DFT results

| formula | space group | functional | wavenumber of the lowest-lying optical phonon at the Brillouin zone centre (negative if imaginary) [1/cm] |
|---|---|---|---|
| Mg2PdNi | P4/mmm | HSE06 | 120.1 |